DFT results

Ca₃LaAlAs₄ (P4̄3n)
functional: DFT (r2SCAN)
calculated band gap: 1.05 eV

K₃PbTi₂(CN₂)₆ (R3)
functional: DFT (r2SCAN)
density: 3.14 g/cm³
cohesive energy: 5.40 eV/atom
states at Fermi level: 0.15 per eV per atom

TiIn₂Sn (P6̄2m), without spin polarization
functional: DFT (r2SCAN)
density: 7.35 g/cm³
cohesive energy: 3.35 eV/atom
states at Fermi level: 0.522 per eV per atom

FePdSb4 (P2/m)
functional: r2SCAN+rVV10
volume: 21.6 Å³/atom

Hf₄Mn₃Zn₆ (R3̄m)
functional: DFT (r2SCAN)
largest atomic moment: 3.69 μB
magnetisation: 0.36 T
size of the spin polarisation at Fermi level: 33 %
lead of parallel spins over the best other order: 46.6 meV per magnetic atom

KSbTe₂(221̄) surface (C2/c)
functional: r2SCAN+rVV10
remark: perhaps lowered by a distortion
surface energy: 0.25 J/m2

OsSbO₄ (P2₁/m)
functional: DFT (r2SCAN)
magnetic moment: 0.00 μB/atom

Fe₃Sb(213̄0) surface (P6₃/mmc)
functional: DFT (r2SCAN)
remark: perhaps lowered by a distortion
surface energy: 0.98 J/m2

BaHfSnTe₅ (P1)
functional: DFT (r2SCAN)
volume: 36.1 Å³/atom

RbPaN₂ (R3̄m)
functional: DFT (r2SCAN)
formation energy: -1.36 eV/atom

AgAu(OH)₂ (C2)
functional: r2SCAN+rVV10
volume: 11.7 Å³/atom

Fe7Al (C2/m), (100) surface
functional: DFT (r2SCAN)
work function: 3.90 eV

Y7B3 (P21/m)
functional: DFT (r2SCAN)
formation energy: -0.26 eV/atom

Mg₃GeO₅ (Cmcm)
functional: DFT (r2SCAN)
volume: 9.6 Å³/atom

BiScSnO₅ (Pbam)
functional: r2SCAN+rVV10
calculated least direct gap: 3.30 eV

Mo₃Fe₃CH₂ (Fd3̄m)
functional: DFT (r2SCAN)
shear modulus: 104 GPa
Young's modulus: 270 GPa

Nb4Si3 (P21/c)
functional: DFT (r2SCAN)
formation energy: -0.67 eV/atom

Pb₃ZrO₅ (P1̄)
functional: r2SCAN+rVV10
magnetic moment: 0.00 μB/atom

Zn2Nb2Te5 (P63/mmc)
functional: r2SCAN+rVV10
volume: 27.4 Å³/atom

CrMoF₇ (P2₁/c)
functional: r2SCAN+U+rVV10
formation energy: -2.83 eV/atom

K₃AlTa₄Si₂O₁₇ (C2/m)
functional: DFT (r2SCAN)
shear modulus: 144 GPa
Young's modulus: 355 GPa

ThMn₂AlGe (I4mm)
functional: DFT (r2SCAN)
density: 7.59 g/cm³
energy above competing phases: 59 meV/atom
cohesive energy: 4.42 eV/atom
states at Fermi level: 0.58 per eV per atom

AuGaGeO5 (Pmma)
functional: DFT (r2SCAN)
magnetic moment: 0.00 μB/atom

Fe32AsSe8S23 (Cm)
functional: DFT (r2SCAN)
magnetic moment: 0.00 μB/atom